* polar orthorhombic (Pca21) HfO2, (001) film at -3% biaxial strain, uniform polarization reversal with oxygen crossing the cation planes, through Pbcm: r2SCAN meta-GGA (remark: the same calculation in r2SCAN+rVV10 missed its lab check; real films switch at far lower fields) intrinsic coercive field from the path's steepest slope (forward) 17.8 MV/cm, intrinsic coercive field from the path's steepest slope (backward) 17.9 MV/cm
* wurtzite AlN with Zn on 16.7% of the cation sites and Si on 16.7% of the cation sites, stress-free, one quasi-random Al32Zn8Si8N48 cell, uniform polarization reversal through the layered hexagonal structure: r2SCAN+rVV10 (remark: this method missed its lab check; real films switch at far lower fields) intrinsic coercive field from the path's steepest slope (forward) 40.4 MV/cm, intrinsic coercive field from the path's steepest slope (backward) 40.3 MV/cm
* polar orthorhombic (Pca21) Hf0.5Zr0.5O2 with Mg on 3.12% of the cation sites and compensating vacancies on 1.56% of the O sites, ε = -3% (biaxial), (111) film, Zr16Hf15MgO63 SQS supercell, uniform P reversal along the tetragonal-mediated path: DFT (PBEsol) (remark: the same calculation in r2SCAN+rVV10 missed its lab check; the tetragonal structure is no minimum here, so the path may pass by others; real films switch at far lower fields) intrinsic coercive field from the path's steepest slope (forward) 10.8 MV/cm, intrinsic coercive field from the path's steepest slope (backward) 7.0 MV/cm
* polar orthorhombic (Pca21) HfO2 with Mg on 3.12% of the cation sites and compensating vacancies on 1.56% of the O sites, (111) film at +1% biaxial strain, one quasi-random Hf31MgO63 cell, uniform polarization reversal with the polar and spacer layers swapping roles: r2SCAN+rVV10 (remark: this method missed its lab check; another path to the same state is lower; real films switch at far lower fields) intrinsic coercive field from the path's steepest slope (forward) 15.3 MV/cm, intrinsic coercive field from the path's steepest slope (backward) 13.1 MV/cm